{"compound": "gaseous Ta(NtBu)(NEtMe)2", "system": "name: (tert-butylimido)bis(ethylmethylamido)tantalum", "method": "ωB97X-D3(BJ)", "Hirshfeld charge on Ta [e]": 0.52, "Hirshfeld charge on the NtBu ligand [e]": -0.32, "least positive Hirshfeld charge on one ethylmethylamido ligand [e]": -0.11, "most positive Hirshfeld charge on one ethylmethylamido ligand [e]": -0.08, "Hirshfeld spin on Ta": 0.96, "Hirshfeld spin population on the NtBu ligand": 0.00}
{"compound": "gaseous Ta(NMe2)", "system": "name: (dimethylamido)tantalum", "method": "ωB97X-D3(BJ)", "Hirshfeld charge on Ta [e]": 0.10, "Hirshfeld group charge q(NMe₂) [e]": -0.10, "Hirshfeld spin on Ta": 1.93, "Hirshfeld spin density on the NMe2 ligand": 0.07}
{"compound": "gaseous Ta(O)Me2⁺", "system": "singlet, cation of: dimethyloxotantalum", "method": "ωB97X-D3(BJ)", "Hirshfeld charge on Ta [e]": 1.16, "Hirshfeld charge on O [e]": -0.27, "net Hirshfeld charge of each methyl (CH3) ligand [e]": 0.05}
{"compound": "gaseous Ta(O)Me3⁺", "system": "doublet, cation of: trimethyloxotantalum", "method": "ωB97X-D3(BJ)", "Hirshfeld charge on Ta [e]": 0.90, "Hirshfeld charge on O [e]": -0.30, "least positive Hirshfeld group charge among the methyl ligands [e]": 0.02, "most positive Hirshfeld partial charge among the CH3 ligands [e]": 0.36, "Hirshfeld spin on Ta": 0.18, "Hirshfeld spin on O": 0.03}
{"compound": "gaseous Ta(NEtMe)⁺", "system": "quartet, rearranged, cation of: (ethylmethylamido)tantalum", "method": "ωB97X-D3(BJ)", "remark": "a ground state's spin is unsure", "Hirshfeld charge on Ta [e]": 0.74, "Hirshfeld spin on Ta": 2.91}
{"compound": "gaseous TaF5(C2H4)", "system": "name: (ethylene)pentafluorotantalum", "method": "ωB97X-D3(BJ)", "Hirshfeld charge on Ta [e]": 0.92, "lowest Hirshfeld (stockholder) charge at any one fluorine centre [e]": -0.23, "Hirshfeld charge of the most positive fluorine atom [e]": -0.18, "Hirshfeld charge on the C2H4 ligand [e]": 0.17}
{"compound": "gaseous Ta(NtBu)(NMe2)⁻", "system": "doublet, anion of: (tert-butylimido)(dimethylamido)tantalum", "method": "ωB97X-D3(BJ)", "Hirshfeld charge on Ta [e]": -0.06, "Hirshfeld charge on the NtBu ligand [e]": -0.58, "Hirshfeld group charge q(NMe₂) [e]": -0.36, "Hirshfeld spin on Ta": 0.99, "Hirshfeld spin population on the NtBu ligand": -0.01, "Hirshfeld spin density on the NMe2 ligand": 0.02}
{"compound": "gaseous TaO(OMe)3⁺", "system": "doublet, cation of: trimethoxooxotantalum", "method": "ωB97X-D3(BJ)", "Hirshfeld charge on Ta [e]": 1.05, "Hirshfeld (stockholder) charge of the terminal O directly attached to the central Ta [e]": -0.14, "algebraically smallest sum of Hirshfeld atomic charges over one CH₃O ligand [e]": 0.03, "maximum Hirshfeld group charge q(OMe) of an individual methoxo ligand [e]": 0.05, "Hirshfeld spin on Ta": 0.02, "Hirshfeld N_α − N_β for the terminal O on the central Ta": 0.90}
{"compound": "gaseous TaF2Cl3⁺", "system": "doublet, cation of: trichlorodifluorotantalum", "method": "ωB97X-D3(BJ)", "Hirshfeld charge on Ta [e]": 0.90, "partial charge per F atom (Hirshfeld) [e]": -0.13, "lowest Hirshfeld (stockholder) charge at any one chlorine centre [e]": 0.08, "Hirshfeld charge of the most positive chlorine atom [e]": 0.13, "Hirshfeld spin on Ta": 0.01, "Hirshfeld spin population on each F atom": 0.00}
{"compound": "gaseous TaF2⁺", "system": "triplet, cation of: tantalum difluoride", "method": "ωB97X-D3(BJ)", "Hirshfeld charge on Ta [e]": 1.24, "partial charge per F atom (Hirshfeld) [e]": -0.12, "Hirshfeld spin on Ta": 1.95, "Hirshfeld spin population on each F atom": 0.02}
{"compound": "gaseous Ta(NEt)I3⁻", "system": "doublet, anion of: (ethylimido)triiodotantalum", "method": "ωB97X-D3(BJ)", "Hirshfeld charge on Ta [e]": 0.30, "Hirshfeld charge on the ethylimido ligand [e]": -0.36, "lowest Hirshfeld (stockholder) charge at any one iodine centre [e]": -0.33, "Hirshfeld charge of the most positive iodine atom [e]": -0.28, "Hirshfeld spin on Ta": 0.80, "Hirshfeld spin population on the ethylimido ligand": -0.02}
{"compound": "gaseous TaCl3(NH2)⁺", "system": "singlet, cation of: amidotrichlorotantalum", "method": "ωB97X-D3(BJ)", "Hirshfeld charge on Ta [e]": 0.81, "lowest Hirshfeld (stockholder) charge at any one chlorine centre [e]": 0.01, "Hirshfeld charge of the most positive chlorine atom [e]": 0.04, "Hirshfeld charge of the amido ligand [e]": 0.10}
{"compound": "gaseous Ta(NtBu)(NEt2)2⁻", "system": "singlet, anion of: (tert-butylimido)bis(diethylamido)tantalum", "method": "ωB97X-D3(BJ)", "Hirshfeld charge on Ta [e]": 0.20, "Hirshfeld charge on the NtBu ligand [e]": -0.54, "Hirshfeld charge on each diethylamido ligand [e]": -0.33}
{"compound": "gaseous TaF5(NH3)⁺", "system": "doublet, in loosely held pieces, cation of: amminepentafluorotantalum", "method": "ωB97X-D3(BJ)", "Hirshfeld charge on Ta [e]": 1.09, "lowest Hirshfeld (stockholder) charge at any one fluorine centre [e]": -0.22, "Hirshfeld charge of the most positive fluorine atom [e]": -0.17, "Hirshfeld spin on Ta": 0.00, "Hirshfeld spin population on each F atom": 0.00}
{"compound": "gaseous TaCl4(NH2)", "system": "name: amidotetrachlorotantalum", "method": "ωB97X-D3(BJ)", "Hirshfeld charge on Ta [e]": 0.64, "lowest Hirshfeld (stockholder) charge at any one chlorine centre [e]": -0.16, "Hirshfeld charge of the most positive chlorine atom [e]": -0.13, "Hirshfeld charge of the amido ligand [e]": -0.05}
{"compound": "gaseous TaCl(OEt)⁺", "system": "triplet, cation of: chloro(ethoxo)tantalum", "method": "ωB97X-D3(BJ)", "remark": "a ground state's spin is unsure", "Hirshfeld charge on Ta [e]": 0.92, "Hirshfeld charge on Cl [e]": -0.03, "q_Hirshfeld(OEt) [e]": 0.11, "Hirshfeld spin on Ta": 1.93, "Hirshfeld spin on Cl": 0.05, "spin population on the ethoxido ligand from Hirshfeld analysis": 0.02}
{"compound": "gaseous TaCl4(NHtBu)⁻", "system": "doublet, anion of: (tert-butylamido)tetrachlorotantalum", "method": "ωB97X-D3(BJ)", "Hirshfeld charge on Ta [e]": 0.46, "lowest Hirshfeld (stockholder) charge at any one chlorine centre [e]": -0.35, "Hirshfeld charge of the most positive chlorine atom [e]": -0.27, "Hirshfeld charge on the tert-butylamido ligand [e]": -0.26, "Hirshfeld spin on Ta": 0.79, "minimum Hirshfeld atomic spin population ρ_s(Cl)": 0.01}
{"compound": "gaseous TaF4(NCO)⁺", "system": "doublet, cation of: tetrafluoro(isocyanato)tantalum", "method": "ωB97X-D3(BJ)", "Hirshfeld charge on Ta [e]": 1.19, "lowest Hirshfeld (stockholder) charge at any one fluorine centre [e]": -0.13, "Hirshfeld charge of the most positive fluorine atom [e]": -0.12, "Hirshfeld charge on the isocyanato ligand [e]": 0.34, "Hirshfeld spin on Ta": 0.01, "minimum Hirshfeld atomic spin population ρ_s(F)": 0.00}
{"compound": "gaseous TaF3Cl2", "system": "name: dichlorotrifluorotantalum", "method": "ωB97X-D3(BJ)", "Hirshfeld charge on Ta [e]": 0.83, "lowest Hirshfeld (stockholder) charge at any one fluorine centre [e]": -0.22, "Hirshfeld charge of the most positive fluorine atom [e]": -0.19, "partial charge per Cl atom (Hirshfeld) [e]": -0.10}
{"compound": "gaseous TaF5(SMe2)⁻", "system": "doublet, anion of: (dimethyl sulfide)pentafluorotantalum", "method": "ωB97X-D3(BJ)", "Hirshfeld charge on Ta [e]": 0.51, "lowest Hirshfeld (stockholder) charge at any one fluorine centre [e]": -0.36, "Hirshfeld charge of the most positive fluorine atom [e]": -0.28, "Hirshfeld charge on the dimethyl sulfide ligand [e]": 0.11, "Hirshfeld spin on Ta": 0.72, "minimum Hirshfeld atomic spin population ρ_s(F)": 0.00}
{"compound": "gaseous TaMeCl⁺", "system": "triplet, cation of: chloro(methyl)tantalum", "method": "ωB97X-D3(BJ)", "Hirshfeld charge on Ta [e]": 0.92, "Hirshfeld charge on the CH₃ ligand [e]": 0.05, "Hirshfeld charge on Cl [e]": 0.02, "Hirshfeld spin on Ta": 1.92, "integrated Hirshfeld spin density on the methyl group": 0.04, "Hirshfeld spin on Cl": 0.04}
{"compound": "gaseous TaCl4(NEt2)⁻", "system": "doublet, anion of: tetrachloro(diethylamido)tantalum", "method": "ωB97X-D3(BJ)", "Hirshfeld charge on Ta [e]": 0.47, "lowest Hirshfeld (stockholder) charge at any one chlorine centre [e]": -0.32, "Hirshfeld charge of the most positive chlorine atom [e]": -0.28, "Hirshfeld charge on the NEt2 ligand [e]": -0.28, "Hirshfeld spin on Ta": 0.79, "minimum Hirshfeld atomic spin population ρ_s(Cl)": 0.01}
{"compound": "gaseous TaCl5(OH2)⁻", "system": "doublet, anion of: aquapentachlorotantalum", "method": "ωB97X-D3(BJ)", "Hirshfeld charge on Ta [e]": 0.38, "lowest Hirshfeld (stockholder) charge at any one chlorine centre [e]": -0.35, "Hirshfeld charge of the most positive chlorine atom [e]": -0.26, "Hirshfeld charge on the aqua ligand [e]": 0.13, "Hirshfeld spin on Ta": 0.78, "minimum Hirshfeld atomic spin population ρ_s(Cl)": 0.01}
{"compound": "gaseous Ta(OH)3⁺", "system": "doublet, cation of: trihydroxotantalum", "method": "ωB97X-D3(BJ)", "Hirshfeld charge on Ta [e]": 1.06, "q_Hirshfeld per OH ligand [e]": -0.02, "Hirshfeld spin on Ta": 0.98, "ρ_spin per OH ligand (Hirshfeld)": 0.01}